Computed values

- bare Cu(111), (benzene)(1,3-cyclohexadiene)ruthenium adsorbed on a full inhibitor layer of aniline (bound by aniline → C6H6N* + ½ H2; 5.4 per nm²), less one molecule per cell,, 1.48 nm² cell: r²SCAN+rVV10 d$_{min}$(H_molecule–C_inhibitor) 2.65 angstrom, h(Ru) of the precursor above the uppermost heavy atom of the unperturbed layer 3.3 angstrom, q$_{Bader}$ of the adsorbed molecule 0.01 e
- hexagonal La$_{2}$O$_{3}$(0001) surface with a hydroxyl density of 10.0 OH/nm², tetrakis(dimethylamido)hafnium adsorbed, 1.20 nm² supercell: transition-state theory on ωB97M-V//r²SCAN+rVV10 (remark: not checked against measurements; includes a rearrangement of the surface; the slab has a lower form; the surface has many forms, and lower ones may exist) molecular desorption activation energy from the local Arrhenius slope at 250 °C 2.06 eV, log10 of the rate coefficient for molecular desorption in s⁻¹ at 150 °C 0.3, log10 of the rate coefficient for molecular desorption in s⁻¹ at 250 °C 5.0, log10 of the rate coefficient for molecular desorption in s⁻¹ at 350 °C 8.2, log10 of the rate coefficient for molecular desorption in s⁻¹ at 450 °C 10.4
- clean Ru(0001) surface, reaction HfCl4 → HfCl3* + Cl* at a full inhibitor layer of benzenethiol (bound by PhSH → C6H5S* + ½ H2; 1.9 per nm²), supercell area 1.57 nm², p$_{gas}$ = 10 Pa: transition-state theory on r²SCAN+rVV10 (remark: not checked against measurements; from a constrained structure, not a true saddle; may include the layer's own decomposition; the inhibitors move aside, over an unknown barrier; with estimated vibrations) log₁₀ of the Arrhenius prefactor for the surface reaction starting from the adsorbed state, in s⁻¹, at 250 °C 13.1, log10 of the forward turnover frequency in s⁻¹ at 250 °C, neglecting the reverse reaction 4.1
- clean W(110) surface, reaction [C8H17S]* + HfCl4 → Cl* + [C8H17S]HfCl3* at a full inhibitor layer of 1-octanethiol (bound by OctSH → C8H17S* + ½ H2; 6.1 per nm²), less one molecule per cell,, 1.48 nm² supercell: rev-vdW-DF2//r²SCAN+rVV10 (remark: not checked against measurements) ΔE$_{rxn}$ (separated reactants → adsorbed products) 0.18 eV, energy of the separated products relative to the separated reactants 2.37 eV
- adsorbate-free amorphous HfO$_{2}$, tricarbonyl(trimethylenemethane)ruthenium adsorbed, 1.19 nm² supercell: rev-vdW-DF2//r²SCAN+rVV10 (remark: this method missed its lab check on desorption; one patch of a glass that a learned potential made; the adsorbed molecule has a nearly broken bond) molecular adsorption energy (negative if bound) -0.82 eV
- Si-CH$_{3}$-terminated amorphous SiO$_{2}$ (4.1 groups per nm²), reaction RuCp2 → Ru(C5H5)* + C5H5* (opening one of the surface's Si-O bonds; RuCp2 = bis(cyclopentadienyl)ruthenium), supercell area 1.45 nm², p$_{gas}$ = 10 Pa: transition-state theory on rev-vdW-DF2//r²SCAN+rVV10 (remark: this method missed its lab check on sticking probabilities; may include the release of crowding strain; one patch of a glass that a learned potential made; the product can fall back, so it assumes a further step that takes 1 s; the saddle may be that of another motion; the slab may have a lower form) log10 of the net rate per site in s⁻¹ at 150 °C, ignoring competing reactions -58.1, log10 of the net rate per site in s⁻¹ at 250 °C, ignoring competing reactions -49.5, log10 of the net rate per site in s⁻¹ at 350 °C, ignoring competing reactions -43.5, log10 of the net rate per site in s⁻¹ at 450 °C, ignoring competing reactions -39.2
- Si0.5Ge0.5(100), with OH on each dimer's Si and H on its Ge, on alternate sides of the row, reaction Ge-H* + MoO2Cl2 → Ge-MoO2Cl* + HCl, 1.22 nm² cell: r²SCAN+rVV10 (remark: this method missed its lab check on barriers; a lower path may exist; a lower, reacted state exists; one random arrangement of the alloy) activation barrier relative to the adsorbed state 1.16 eV
- OH-terminated a-MoO$_{3}$ (4.1 OH/nm²) as a model for molybdenum native oxide, reaction MoCl5 → MoCl4* + Cl* at a full inhibitor layer of bis(dimethylamino)dimethylsilane (bound by SiMe2(NMe2)2 + H* → SiC4H12N* + C2H7N; 2.0 per nm²), supercell area 1.46 nm², p$_{gas}$ = 10 Pa: transition-state theory on rev-vdW-DF2//r²SCAN+rVV10 (remark: not checked against measurements; a structure isn't fully relaxed; an unconfirmed saddle; one patch of a glass that a learned potential made; with estimated vibrations) log10(k/s⁻¹) from the adsorbed state at 400 °C 12.0
- bare TiN(100), reaction [C4H3S]* + Mo(CO)6 → [C4H3S]Mo(CO)5* + CO at a full inhibitor layer of thiophene (bound by thiophene → C4H3S* + ½ H2; 3.9 per nm²), 1.78 nm² cell: r²SCAN+rVV10 (remark: not checked against measurements; its electronic state is in doubt) activation barrier relative to the adsorbed state 1.23 eV
- amorphous Al$_{2}$O$_{3}$ film surface with an areal OH density of 7.2/nm², reaction O-H* + Ru(acac)2(CO)2 → O-Ru(acac)(CO)2* + Hacac (Ru(acac)2(CO)2 = bis(acetylacetonato)dicarbonylruthenium), supercell area 2.22 nm², p$_{gas}$ = 10 Pa: transition-state theory on HSE06-D3(BJ)//r²SCAN+rVV10 (remark: r2SCAN+rVV10 missed its lab check on sticking probabilities; one patch of a glass that a learned potential made; the slab has a lower form) log10 of the net rate per site in s⁻¹ at 150 °C, ignoring competing reactions -7.7, log10 of the net rate per site in s⁻¹ at 250 °C, ignoring competing reactions -5.3, log10 of the net rate per site in s⁻¹ at 350 °C, ignoring competing reactions -4.5, log10 of the net rate per site in s⁻¹ at 450 °C, ignoring competing reactions -4.2
- Si(110) surface with each topmost Si atom capped by one hydrogen atom, reaction Si-H* + MoOCl4 → Si-Cl* + MoHOCl3, 1.25 nm² supercell: HSE06-D3(BJ)//r²SCAN+rVV10 (remark: r2SCAN+rVV10 missed its lab check on barriers; the path was followed in a higher electronic state) TS energy relative to separated reactants 0.55 eV
- hydroxylated (0001) face of hexagonal wurtzite ZnO with OH in bridging positions at 5.6 groups per nm², (cyclopentadienyl)tris(dimethylamido)hafnium adsorbed, 1.08 nm² supercell: transition-state theory on r²SCAN+rVV10 (remark: not checked against measurements; a lower, reacted state exists; includes a rearrangement of the surface; the adsorbed molecule has a nearly broken bond; the polar slab has an unscreened field) molecular desorption activation energy from the local Arrhenius slope at 250 °C 2.19 eV, log10 of the pre-exponential factor for molecular desorption in s⁻¹ at 250 °C 22.9, log10 of the rate coefficient for molecular desorption in s⁻¹ at 150 °C -3.3, log10 of the rate coefficient for molecular desorption in s⁻¹ at 250 °C 1.7, log10 of the rate coefficient for molecular desorption in s⁻¹ at 350 °C 5.1, log10 of the rate coefficient for molecular desorption in s⁻¹ at 450 °C 7.6
- clean Mo(110) surface, reaction [O]* + MoOF4 → F* + [O]MoOF3* at a full inhibitor layer of acetic acid (bound by AcOH → C2H3O* + O* + ½ H2; 3.9 per nm²), supercell area 1.54 nm², p$_{gas}$ = 10 Pa: transition-state theory on optB88-vdW//r²SCAN+rVV10 (remark: not checked against measurements; the product can fall back, so it assumes a further step that takes 1 s; what leaves is a radical; with estimated vibrations) log10 of the net rate per site in s⁻¹ at 250 °C, ignoring competing reactions 3.5, log10 of the net rate per site in s⁻¹ at 400 °C, ignoring competing reactions -0.2, log10 of the net rate per site in s⁻¹ at 550 °C, ignoring competing reactions -2.5
- amorphous Ta2O5 with 4.7 OH per nm², reaction O-H* + MoCl5 → O-MoCl4* + HCl at a full inhibitor layer of butanethiol (bound by BuSH + OH* → C4H9S* + H2O; 3.1 per nm²), less one molecule per cell,, 1.27 nm² cell, gas at 10 Pa: transition-state theory on optB88-vdW//r²SCAN+rVV10 (remark: not checked against measurements; from a constrained structure, not a true saddle; one patch of a glass that a learned potential made; the products lie above the transition state; the slab has a lower form; with estimated vibrations) log10 of the net rate per site in s⁻¹ at 250 °C, ignoring competing reactions 3.3, log10 of the net rate per site in s⁻¹ at 400 °C, ignoring competing reactions 3.4, log10 of the net rate per site in s⁻¹ at 550 °C, ignoring competing reactions 2.8
- amorphous Si3N4 with 4.3 NH2 and 4.3 NH per nm², reaction APTES → SiC9H23NO3* (in which the surface's N-Si bond parts; APTES = (3-aminopropyl)triethoxysilane), 1.16 nm² cell, gas at 10 Pa: transition-state theory on rev-vdW-DF2//r²SCAN+rVV10 (remark: this method missed its lab check on sticking probabilities; crowded by its periodic images; its edge-sharing tetrahedra may be unusually reactive; one patch of a glass that a learned potential made; other bonds change too; the product can fall back, so it assumes a further step that takes 1 s; the slab has a lower form) log10 of the net rate per site in s⁻¹ at 450 °C, ignoring competing reactions -6.6